Calculated properties

Task: estimate the HISS result for Pb substituting for Li (8-fold site) in Li9NS3 (Pm-3m) (1 in 36) (remark: doubtful).
Answer: net spin magnetic moment per cell 0.500 Bohr magnetons and maximum atom-resolved spin moment 0.041 Bohr magnetons

Task: estimate the r2SCAN meta-GGA result for the (100) facet of Pd7GaAs2 (I4/mmm, #139) (5.9 Å thick layer).
Answer: surface energy γ 1.16 J/m^2

Task: estimate the r2SCAN+rVV10 result for Cu6Pd2Sn3 (C2/m, #12).
Answer: average volume per atom 14.6 Å³/atom

Q: What does PET-OMAD-S (machine-learned potential) give for Ca2LaRh (Cmcm, #63)?
A: The average volume per atom is 30.4 Å³/atom.

Task: estimate the r2SCAN meta-GGA result for a neutral C vacancy (next to 4 Hf and 2 Ta) in Hf2Ta2C3N (Pmmm) (32-atom cell).
Answer: average outward breathing displacement of the defect's nearest neighbours 0.069 angstrom and maximum host-atom displacement 0.132 angstrom

Q: What does r2SCAN meta-GGA give for a Si dopant on a C site (SiC) in Ti2GaC MAX phase (P63/mmc, #194) (12.5% Si substitution)?
A: The N(E) within ~0.4 eV of E_F is 0.395 states/eV per atom.

Task: estimate the r2SCAN meta-GGA result for the (010) surface of Ti5VRh6 (Immm) (10.3 Å film).
Answer: mean nearest-neighbour (NN) spacing 2.536 angstrom, distance between the top and bottom atomic planes of the slab 9.790 angstrom and minimum atomic pair distance r_min 2.462 angstrom

Q: What does r2SCAN meta-GGA give for a Zn dopant on a Si site (ZnSi) in Mg3Y3PtSi2 (P31m, #157) (1-in-12 replacement)?
A: The substitutional energy is 1.45 eV.

Q: What does HSE06 hybrid DFT give for the (110) surface of Fe5WSi4 (P4/mmm) (3.8 Å film)?
A: The calculated E_g is 0.00 eV.

Task: estimate the DFT-LDA result for an atomically thin sheet of MnGeCl4 (C2/m, #12) (1L).
Answer: ionization potential (IP) 6.50 eV

Q: What does DFT-LDA give for a Ge dopant on an In site (GeIn) (site 6 of 7) in Ti5In11 (P4mm, #99) (1-in-22 replacement) (remark: doubtful: it includes the strain energy of another functional's geometry)?
A: The substitutional energy is -0.03 eV.

Task: estimate the vdW-DF3-opt1 result for the (010) surface of CsPdTe (C2/m) (9.1 Å film).
Answer: electron affinity 4.16 eV

Task: estimate the r2SCAN meta-GGA result for a neutral interstitial He atom (He_i) in LuNi4Cd (F-43m, #216) (24-atom supercell, referenced to the pure elements).
Answer: ΔE_f 3.72 eV

Q: What does HSE06 hybrid DFT give for the (100) facet of ordered Sr0.5Ca0.5Si2 (I-4m2, #119) (8.6 Å thick layer)?
A: The N(E) within ~0.2 eV of E_F is 0.272 states/eV per atom.

Q: What does SevenNet-l3i5 (machine-learned potential) give for a Ni dopant on a Pd site (NiPd) in Pd2Cu2Sn (C2/m, #12) (1-in-12 replacement)?
A: The substitutional energy is 0.54 eV.

Q: What does r2SCAN+rVV10 give for the (10-10) surface of Ti2CoGa3 (P63/mmc) (8.7 Å film)?
A: The electron work function is 4.07 eV.

Q: What does r2SCAN meta-GGA give for Ir5CoAl4 (P4/mmm, #123) (remark: without LO-TO splitting)?
A: The ω_max(Γ) is 443 cm^-1.

Q: What does r2SCAN meta-GGA give for a Pb dopant on an In site (PbIn) in InAl5Sb6 (P3m1, #156) (1-in-4 replacement) (remark: doubtful: the moment doesn't fit the electron count, so bands are partly filled on this k-mesh)?
A: The net spin magnetic moment per cell is 0.561 Bohr magnetons and the maximum atom-resolved spin moment is 0.085 Bohr magnetons.

Q: What does HISS give for C substituting for N in TaMoN (Cm) (1 in 12)?
A: The N(E) within ~0.4 eV of E_F is 0.443 states/eV per atom.

Q: What does HSE06 hybrid DFT give for an Au dopant on a Cd site (AuCd) (site 1 of 4) in Cd2Zn2S3Se (R3m, #160) (1-in-12 replacement)?
A: The calculated largest E_g near the Fermi energy is 1.491 eV and the calculated energy gap between occupied and unoccupied states is 0.000 eV.

Task: estimate the r2SCAN+SOC result for Y2Pt3CuGa4 (P-4m2, #115).
Answer: N(E) within ~0.4 eV of E_F 0.490 states/eV per atom

Q: What does GGA-PBEsol give for a neutral Sc vacancy (VSc) (next to 2 C and 1 O) in Sc8C3O (R-3m, #166) (48-atom host supercell)?
A: The N(E) within ~0.4 eV of E_F is 0.732 states/eV per atom.

Task: estimate the MGGAC result for the (110) facet of Zr3Cu4Al2 (C2/m, #12) (7.6 Å thick layer).
Answer: N(E) within ~0.2 eV of E_F 0.940 states/eV per atom

Task: estimate the r2SCAN+rVV10 result for the (110) facet of AuNiSb (F-43m, #216) (10.6 Å thick layer) (remark: doubtful).
Answer: N(E) within ~0.2 eV of E_F 0.603 states/eV per atom